## nitrogen substituting for oxygen in amorphous InGaZnO4 with a low density of 5.53 g/cm³, O site originally coordinated by Ga (1.86 Å), Zn (1.96 Å) and In (2.11 Å), E_F at the CBM, referenced to ½N2 and ½O2
HISS results
remark: a learned potential made the glass; not checked against measurements, and a related check on crystals missed; one site in one model
defect formation energy, q = +1: 6.06 eV
defect formation energy, q = -1: 3.58 eV

## interstitial O in amorphous In-Ga-Zn oxide (In:Ga:Zn = 3:1:1), at a site where it rests at charge 0 as a peroxide ion, with O bonded to In at 2.23 Å, In at 2.26 Å, and O bonded to In at 2.08 Å, Ga at 2.14 Å, Fermi level at the conduction band minimum, against ½O2
r²SCAN results
remark: a learned potential made the glass; not checked against measurements, and a related check on crystals missed; a single hole may be bound too weakly; one site in one model
defect formation energy, q = -1: 0.60 eV

## interstitial C defect in the near-interface region of a SiO2/4H-SiC(11-20) stack, 0.9 Å into the amorphous SiO2 from interface 1, bonded to 1 C + 1 O at charge +2, bonded to 1 O at charge -2, Fermi level at the VBM of 4H-SiC, against graphite
HSE06 results
remark: one site in one model; includes a wider rearrangement of the stack; the defect moves or rebonds away from this site; not checked against measurements
formation energy (q = 0): 1.13 eV

## SiF(ads) on Mo(111)
optB88-vdW//rev-vdW-DF2 results
remark: the same calculation in rev-vdW-DF2 missed its lab check; some starts fell apart, so it may be short-lived
formation energy referenced to gas-phase HF, SiH4 and H2: -2.78 eV

## CH3CCH2 adsorbed on Si-terminated TiSi2(111) (Strukturbericht C54)
rev-vdW-DF2 results
remark: this method missed its lab check
formation energy with CH4(g) and H2(g) as reference states: 2.27 eV

## an interstitial O2 molecule in amorphous In-Ga-Zn oxide (In:Ga:Zn = 4:2:3), at a site beside a void where it rests at charge -1 as a superoxide ion, with O bonded to Zn at 2.10 Å, Zn at 2.17 Å, and O bonded to Zn at 2.05 Å, Zn at 2.48 Å, Fermi level at the conduction band minimum, against O2 gas
DD-PBE0 results
remark: a learned potential made the glass; not checked against measurements, and a related check on crystals missed; without dispersion; one site in one model
defect formation energy, q = -2: -0.27 eV

## CCHCHCCHC adsorbed on the Rh(111) surface precovered with 3.0 × 10^14 I atoms/cm², in-plane cell area 1.01 nm²
rev-vdW-DF2 results
remark: this method missed its lab check on clean surfaces
formation energy with CH4(g) and H2(g) as reference states: 6.64 eV
change in E_ads with respect to the pristine surface (positive = less strongly bound): 0.51 eV

## Ru(10-15) slab with adsorbed cyclo[C(C(CH2)2)CHCHC(CH3)CHCH]
optB88-vdW//rev-vdW-DF2 results
remark: the same calculation in rev-vdW-DF2 missed its lab check
formation energy with CH4(g) and H2(g) as reference states: 6.42 eV

## Ti(CH3CH(CH2)CH3)Cl3 adsorbed on Al-terminated γ-TiAl(110)
rev-vdW-DF2 results
remark: this method missed its lab check
formation energy referenced to solid Ti and gas-phase CH4, HCl and H2: -3.43 eV

## interstitial N2 in a-InGaZnO with In:Ga:Zn = 3:2:1, next to a void, where at charge 0 it settles as molecular N2, both N atoms lacking metal bonds, Fermi level at the bottom of the conduction band, N2 gas as the reference state
HSE06 (relaxed in HSE06) results
remark: a learned potential made the glass; not checked against measurements; without dispersion; one site in one model
defect formation energy, q = 0: 0.62 eV

## cyclo[CCCH2CHCHCHCHCH] adsorbed on Cu(111)
optB88-vdW//rev-vdW-DF2 results
remark: the same calculation in rev-vdW-DF2 missed its lab check
formation energy with CH4(g) and H2(g) as reference states: 10.17 eV

## H2 as a molecular interstitial in an amorphous oxide with cation composition Ga:Zn = 1:2, mean for sites next to voids, Fermi energy at the conduction band edge, with respect to gaseous H2
r²SCAN results
remark: a learned potential made the glass; not checked against measurements
defect formation energy ΔE_f (charge state 0, H2 not dissociated): -0.03 eV

## SiHBr(ads) on the mixed Mo–Si termination of tetragonal MoSi2(110)
r2SCAN+rVV10//rev-vdW-DF2 results
remark: the same calculation in rev-vdW-DF2 missed its lab check; some starts fell apart, so it may be short-lived
formation energy referenced to gas-phase SiH4, HBr and H2: -2.03 eV

## Ti(N(CH3)2)(NH3)Cp adsorbed on N/Ti-terminated TiN(100)
RPBE//rev-vdW-DF2 results
remark: the same calculation in rev-vdW-DF2 missed its lab check
formation energy referenced to solid Ti and gas-phase CH4, NH3 and H2: 7.89 eV

## interstitial N2 in a-InGaZnO with In:Ga:Zn = 1:2:1, next to a void, where at charge 0 it settles as molecular N2, both N atoms lacking metal bonds, Fermi level at the bottom of the conduction band, N2 gas as the reference state
r²SCAN results
remark: a learned potential made the glass; not checked against measurements; without dispersion; one site in one model
defect formation energy, q = 0: 0.96 eV

## H interstitial near the Si4O5N2–Si(001) interface, 0.9 Å into the Si from interface 1, bonded to 1 N at charge +1, bonded to 1 Si at charge -1, Fermi level at the VBM of Si, against H2 molecules
r²SCAN results
remark: one site in one model; a lower state of another sort isn't counted; not checked against measurements
formation energy (q = 0): 1.37 eV

## Ni(Me-amd) adsorbed on Ni(111), Me-amd: N,N'-dimethylacetamidinate
rev-vdW-DF2 results
remark: this method missed its lab check
formation energy referenced to solid Ni and gas-phase CH4, NH3 and H2: 4.16 eV

## interstitial H near a-SiO2 on a-InGaZnO4, model 2, distance to interface 2 = 3.5 Å, in a-InGaZnO4, CN(O) = 1 at q = +1, CN(Ga) = 1 and CN(In) = 1 at q = -1, E_F - E_VBM(a-InGaZnO4) = 0, μ referenced to H2 molecules
r²SCAN results
remark: one site in one model; not converged with the cell's size; not checked against measurements
formation energy (q = -1): 2.79 eV

## F_O defect in a-In-Ga-Zn-O with a cation ratio of In:Ga:Zn = 5:1:3, O position with first-shell Zn at 1.90, 2.10 Å and In at 2.11, 2.15 Å in the undefected host, E_F at the CB minimum, (1/2)F2 and (1/2)O2 as energy references
r²SCAN results
remark: a learned potential made the glass; not checked against measurements; one site in one model; in a larger cell the conduction band may take its electrons
defect formation energy, q = -1: 1.83 eV

## one added water molecule (whole or as two hydroxyls) in amorphous In-Zn oxide (In:Zn = 1:5), at a site beside a void where it rests at charge 0 as two hydroxyls, with O bonded to Zn at 1.98 Å, Zn at 2.01 Å, In at 2.25 Å, and O bonded to Zn at 1.98 Å, In at 2.24 Å, Fermi level at the conduction band minimum, against water vapour
DD-PBE0 results
remark: a learned potential made the glass; not checked against measurements, and a related check on crystals missed; without dispersion; one site in one model
defect formation energy, q = 0: -1.79 eV

## O vacancy near the monoclinic-ZrO2(001)/amorphous-SiO2 interface, 0.6 Å into the amorphous SiO2 from interface 1, at a site bonded to 1 Si + 1 Zr, Fermi level at the VBM of monoclinic ZrO2, against O2 molecules
HSE06 results
remark: one site in one model; not checked against measurements
formation energy (q = +2): -3.23 eV
formation energy (q = +1): 1.25 eV
formation energy (q = 0): 5.22 eV
formation energy (q = -1): 10.22 eV
formation energy (q = -2): 15.84 eV

## adsorbed Nb(CH3)Cl on Si-terminated NbSi2(10-12)
r2SCAN+rVV10//rev-vdW-DF2 results
remark: the same calculation in rev-vdW-DF2 missed its lab check
formation energy referenced to solid Nb and gas-phase CH4, HCl and H2: -1.68 eV

## Ta((CH3)3CNH2)N adsorbed on N-terminated ε-TaN(10-11)
rev-vdW-DF2 results
remark: this method missed its lab check
formation energy referenced to solid Ta and gas-phase CH4, NH3 and H2: 0.40 eV

## interstitial O2 in a-InGaZnO with In:Ga:Zn = 1:3:6, site next to a void, relaxing at q = 0 to triplet O2 with no O–metal bonds, Fermi level at the CBM, referenced to gas-phase O2
HISS results
remark: a learned potential made the glass; not checked against measurements, and a related check on crystals missed; without dispersion; one site in one model
defect formation energy, q = 0: 1.35 eV
defect formation energy, q = -1: -0.17 eV